Calculations on a tetragonal Co₂B(101) slab (space group #140) (6.4-Å-thick slab) with DFT (PBE) yield a DOS within ~0.2 eV of EF of 1.208 states/eV per atom, a DOS spin polarization near EF of -59.93 % and a highest spin magnetic moment among all atomic sites of 1.340 μ_B.

Calculations on WMoC (space group P21212) with PET-MAD-S 1.6 (machine-learned potential) yield a ΔHf of -0.10 eV atom⁻¹.

With MACE-MPA-0 (machine-learned potential), we obtain for Fe3Co2Ni (space group Cmmm) (remark: doubtful: it relaxed to a cell whose proportions differ from the given one's by over 8%) a shear modulus (VRH average) of 80.02 GPa, a modulus of elasticity (Hill average) of 210.9 GPa, a ν_VRH of 0.318, a longitudinal sound speed in the polycrystalline material of 6.063 km/s, a transverse acoustic velocity vT in polycrystalline form of 3.133 km/s and a θD from elastic constants of 460.2 K.

With PBE+rVV10L, we obtain for a neutral Sb monovacancy in a sheet of BiSbTe₃ (20-atom supercell) (remark: doubtful: the cell, or its vacuum, may be too small for this result) an electron work function of 5.10 eV.

Calculations on the (001) surface of strontianite (SrCO3) (space group Pnma) (12.6 Å film) with CHGNet 0.3.0 (machine-learned potential) yield a surface formation energy of 0.40 J/m2.

Calculations on the (11-20) surface of In5P4As (space group R3m) (6.4 Å film) with DFT (r2SCAN) yield a calculated Eg^dir of 1.122 eV.

Calculations on the (010) surface of In3AlGaN2As3 (space group Cm) (7.8 Å film) with DFT-LDA yield a conduction band minimum below the vacuum level of 4.49 eV.

Calculations on the (010) surface of InAlGa2P4 (space group Cm) (4.0 Å film) with DFT (PBE) yield a calculated VBM–CBM gap of 2.03 eV.

Calculations on a two-dimensional structure of ordered GeSe₀.₅S₀.₅ with DFT (PBEsol) (remark: doubtful: it includes the strain energy of another functional's geometry) yield a mixing enthalpy ΔH_mix with respect to GeSe and GeS in the same 2D structure of 3.740 meV/atom.

With DFT (PBE), we obtain for a monoclinic YSc₄N₅(100) slab (space group #12) (18.8-Å-thick slab) a VBM depth below vacuum of 3.81 eV.

Calculations on SnGeSi8C10 (space group Pm) with DFT (PBEsol) yield an average distance from Sn to its 4 nearest neighbors of 2.075 Å and an average distance from Ge to its 4 nearest neighbors of 1.953 Å.

Calculations on a CsCl-type MgPd(110) slab (11.3-Å-thick slab) with DFT (PBE) yield an electron work function of 4.10 eV.

Calculations on monoclinic HfSnGe₄Si₂O₁₆ (space group #8) with r2SCAN+rVV10 (remark: doubtful: it includes the strain energy of another functional's geometry) yield an E_mix (ref. SnGe₂SiO₈ and HfGe₂SiO₈, both Pm) of 3.864 meV/atom.

Calculations on P substituting for Si (site 6 of 13) in Ge3Si13 (space group Cm) (1 in 26) with DFT (PBEsol) (remark: doubtful: it includes the strain energy of another functional's geometry) yield a ΔE_sub of 0.13 eV.

Calculations on Mn on the Ru site (next to 1 Ge, 6 Ru and 6 Si) in rhombohedral ordered RuGe₀.₂₅Si₀.₇₅ (space group #146) (sublattice concentration 1/16) with DFT (PBE) yield a ΔE_sub of 0.53 eV.

Calculations on a neutral Ge monovacancy in rhombohedral Zr₃Ge₃N₈ (space group #146) (28-atom supercell) with revTPSS yield a net spin magnetic moment per cell of 4 μ_B and a highest spin magnetic moment among all atomic sites of 0.467 μ_B.

Calculations on tetragonal Sr₂Mg₃InAg₂ (space group #107) with DFT (r2SCAN) (remark: doubtful: it includes the strain energy of another functional's geometry) yield an E_mix (ref. SrMg₂Ag and SrIn₂Ag, both P4/mmm) of -13.22 meV/atom.

With optB88-vdW, we obtain for monoclinic YCI (space group #12) a DOS within ~0.2 eV of EF of 0.306 states/eV per atom.

With DFT-LDA, we obtain for triclinic Ge₂PbSiN₄O₂ (space group #1) (remark: doubtful: it includes the strain energy of another functional's geometry) a ΔHf of -0.80 eV atom⁻¹.

With PET-OMAD-S (machine-learned potential), we obtain for an orthorhombic TiVSi₄(110) slab (space group #22) (8.1-Å-thick slab) a surface formation energy of 2.59 J/m2.

With DFT (PBEsol), we obtain for TiReSi (space group P-62m) a ΔHf of -0.78 eV atom⁻¹.

Calculations on a two-dimensional structure of 4H(b)-TaSe₂ (5L) with DFT-LDA yield a calculated VBM–CBM gap of 0.00 eV. In the lab, bulk TaSe2 (2H, P63/mmc) shows a band gap of 0 eV (a metal, no gap).

Calculations on trigonal ordered Ge₀.₃₇₅Si₀.₆₂₅ (space group #156) with DFT (PBEsol) yield a lattice constant a of 3.886 Å and a lattice parameter c of 12.81 Å.

With PET-MAD-S 1.6 (machine-learned potential), we obtain for a neutral Mo monovacancy in orthorhombic ordered W₀.₅Mo₀.₅N (space group #64) (32 atoms per supercell, pure elements as reference) a formation energy E_f of 0.32 eV.